DFT results

GaAlO3 (gallium aluminum oxide) (space group No. 33), Ne_i | the study of a defect (r2SCAN, against HSE06's band edges) | defect formation enthalpy at mid-gap E_F under the growth conditions most favourable to the defect: 6.10 eV | interstitial E_f at E_F = E_g/2 (elemental chemical potential): 6.10 eV
Mg2Be6Te7Se (space group P-4m2), interstitial H | the study of a defect (r2SCAN+rVV10, against HSE06's band edges, with one trapped carrier's self-interaction removed) | defect formation enthalpy at mid-gap E_F under the growth conditions most favourable to the defect: 1.02 eV
orthorhombic K₂Ag(HF₂)I₂ (space group C222₁), rubidium incorporated on the potassium sublattice | the study of a defect (r2SCAN+rVV10, against HSE06's band edges) | defect formation enthalpy at mid-gap E_F under the growth conditions most favourable to the defect: 0.09 eV
wurtzite boron arsenide (space group No. 186), H_i | the study of a defect (r2SCAN, against HSE06's band edges) | defect formation enthalpy at mid-gap E_F under the growth conditions most favourable to the defect: 2.64 eV
wurtzite BP (space group P63mc), Be on B's site | the study of a defect (r2SCAN, against HSE06's band edges) | defect formation enthalpy at mid-gap E_F under the growth conditions most favourable to the defect: 0.56 eV
strontium lanthanum gallate (space group No. 63), H_i | the study of a defect (r2SCAN, against HSE06's band edges) | defect formation enthalpy at mid-gap E_F under the growth conditions most favourable to the defect: 0.63 eV
LiAlGeSiN4 (space group No. 82), V_Li | the study of a defect (r2SCAN, against HSE06's band edges, with one trapped carrier's self-interaction removed) | defect formation enthalpy at mid-gap E_F under the growth conditions most favourable to the defect: 2.69 eV
Sn3O4F4 (space group C2/c), F vacancy | the study of a defect (r2SCAN+rVV10, against HSE06's band edges) | defect formation enthalpy at mid-gap E_F under the growth conditions most favourable to the defect: 0.12 eV
ScGa3O6 (scandium gallium oxide) (space group No. 8), H_i | the study of a defect (r2SCAN, against HSE06's band edges) | defect formation enthalpy at mid-gap E_F under the growth conditions most favourable to the defect: 0.17 eV
β-trilithium phosphate (space group No. 31), H_i | the study of a defect (r2SCAN, against HSE06's band edges) | defect formation enthalpy at mid-gap E_F under the growth conditions most favourable to the defect: 2.39 eV
ordered Mg0.75Cd0.25Se (space group No. 121), Li_Mg | the study of a defect (r2SCAN+rVV10, against HSE06's band edges, with one trapped carrier's self-interaction removed) | defect formation enthalpy at mid-gap E_F under the growth conditions most favourable to the defect: 0.37 eV
Zn4Sb2Te3 (space group No. 17), H_i | the study of a defect (r2SCAN+rVV10, against HSE06's band edges) | defect formation enthalpy at mid-gap E_F under the growth conditions most favourable to the defect: 1.28 eV